Computed values

Formula & Symmetry & Theory & Remark & Result \\
\hline
monoclinic Ga2Sr3Ge4 & C2/m, no. 12 & DFT (r2SCAN) & - & elastic stiffness C44 30.8 GPa; elastic stiffness C55 31.1 GPa; elastic stiffness C66 42.5 GPa; elastic stiffness C15 1.8 GPa; elastic stiffness C25 -5.7 GPa; elastic stiffness C35 -5.6 GPa \\
Co2NiPt & Pmma & DFT (r2SCAN) & - & net magnetization 1.2 μ_B/atom \\
monoclinic Mo2Nb6Ta & C2/m, no. 12 & DFT (r2SCAN) & - & formation energy from the elements -0.1 eV/atom \\
monoclinic ScMnLi2S4 & P2/m, no. 10 & DFT (r2SCAN) & - & volume 17 Å^3/atom \\
orthorhombic GaNi5Fe6 & Immm, no. 71 & DFT (r2SCAN) & - & logarithmic derivative of the magnetic moment with respect to volume 0.51; hydrostatic bulk modulus 186 GPa \\
monoclinic NaFe2Mo2O8(OH)·H2O & Cm, no. 8 & hybrid DFT (HSE06) & - & highest Fe on-site moment magnitude within atom-centered spheres 3.45 Bohr magnetons \\
cubic Ni5CuTe8 & F-43m, no. 216 & DFT (r2SCAN) & - & copper electric field gradient (Vzz) 0.00 ×10²¹ V/m² \\
YCo6Si4 & P-6m2 & DFT (r2SCAN) & - & yttrium 4d density of states at the Fermi energy per eV per yttrium atom 0.28; cobalt 3d density of states at the Fermi energy per eV per cobalt atom 0.66; silicon 3p density of states at the Fermi energy per eV per silicon atom 0.13 \\
cubic Cr3V3C & Fd-3m, no. 227 & DFT (r2SCAN) & metallic, and in good metals electrons carry most of the heat & ratio of bulk to shear moduli (K/G) 1.88; longitudinal sound velocity 8.14 km s⁻¹; shear-wave speed cs 4.54 km s⁻¹; mean sound velocity vm 5.06 km s⁻¹; characteristic Debye temperature Θ 668 K; glass limit of κ_lat 1.9 W/m-K \\
orthorhombic Ir2RhMg3Y2La & Amm2, no. 38 & DFT (r2SCAN) & - & elastic stiffness C44 33.8 GPa; elastic stiffness C55 49.1 GPa; elastic stiffness C66 45.3 GPa \\
orthorhombic BeCs2SiS4 & Fddd, no. 70 & r2SCAN+rVV10 & - & magnitude of CQ(Be) 0.018 MHz; highest pure quadrupole resonance frequency of beryllium 0.009 MHz; silicon electric field gradient (Vzz) -0.35 ×10²¹ V/m²; quadrupole asymmetry parameter for silicon 0.06; sulfur electric field gradient (Vzz) 9.23 ×10²¹ V/m²; quadrupole asymmetry parameter for sulfur 0.56 \\
Co2AlGe & Fm-3m & DFT (r2SCAN) & - & modulus of rigidity (G) 95.9 GPa; elastic modulus (E) 247 GPa; Poisson coefficient 0.29; calculated density 7.85 g cm⁻³; hydrostatic bulk modulus 197 GPa; Ranganathan–Ostoja-Starzewski anisotropy index 0.25 \\
orthorhombic Sc4SrO6 & Cmcm, no. 63 & DFT (r2SCAN) & - & CIELAB lightness L* 59; a* coordinate in CIELAB color space 23; yellowness (b*) 63; CIELAB chroma C* 67 \\
tetragonal IrMgLa2Ca & P4/mmm, no. 123 & DFT (r2SCAN) & - & ε2 at 0.5 eV excluding the intraband (Drude) term 49; ε2 at 0.75 eV excluding the intraband (Drude) term 38; ε2 at 1 eV excluding the intraband (Drude) term 30; ε2 at 1.25 eV excluding the intraband (Drude) term 26; ε2 at 1.5 eV excluding the intraband (Drude) term 17; ε2 at 2 eV excluding the intraband (Drude) term 15 \\
monoclinic Pt4BaAs6 & C2/c, no. 15 & DFT (r2SCAN) & - & electron occupation of the 4p subshell per arsenic atom 3.5; arsenic 4p band centre (filled states only, valence band top at zero) -3.69 eV \\
tetragonal In8ZnSr2 & P4/mmm, no. 123 & DFT (r2SCAN) & - & ε2 at 3 eV excluding the intraband (Drude) term 6.4; ε2 at 5 eV excluding the intraband (Drude) term 3.4 \\
MgFeO(BO3) & Pnma & r2SCAN+U & - & c-axis hole effective mass 1.6 m_e; m*h,b 7.1 m_e; hole effective mass along a 13 m_e \\
Er2Ni2Ga & Immm & DFT (r2SCAN) & - & bulk resistivity times mean free path along the axis where the product is largest 27.6 ×10⁻¹⁶ Ω m² \\
orthorhombic PbMgCa & Pnma, no. 62 & DFT (r2SCAN) & - & CIELAB lightness L* 83; a* coordinate in CIELAB color space -4; yellowness (b*) -1; CIELAB chroma C* 4 \\
orthorhombic ZrBiO4 & Cmmm, no. 65 & DFT (r2SCAN) & - & bismuth 6s density of states at the Fermi energy per eV per bismuth atom 0.39; bismuth 6p density of states at the Fermi energy per eV per bismuth atom 0.008; zirconium 4d density of states at the Fermi energy per eV per zirconium atom 0.083; oxygen 2p density of states at the Fermi energy per eV per oxygen atom 0.22 \\
monoclinic Pt3Pd2Ir & C2/m, no. 12 & DFT (r2SCAN) & - & formation energy from the elements 0.0 eV/atom \\
monoclinic Pu2UTl2S6 & C2/m, no. 12 & r2SCAN+rVV10 & - & electron occupation of the 6d subshell per plutonium atom 2.0; electron occupation of the 5f subshell per plutonium atom 5.3; plutonium 5f band centre (filled states only, valence band top at zero) -0.99 eV; electron occupation of the 3p subshell per sulfur atom 4.5; sulfur 3p band centre (filled states only, valence band top at zero) -3.24 eV \\
monoclinic TeSe4 & Cc, no. 9 & r2SCAN+rVV10 & - & energy above hull (E_hull) 117 meV/atom; cohesive energy 2.55 eV/atom; calculated density 4.58 g cm⁻³; formation energy with SOC 0.111 eV/atom \\
BiIrS2 & R-3m & DFT (r2SCAN) & - & σ_abs/V for a small spherical nanoparticle in water at λ = 400–700 nm 14 μm²/μm³; σ_abs/V for a small spherical nanoparticle in water at λ = 700–1350 nm 8.9 μm²/μm³ \\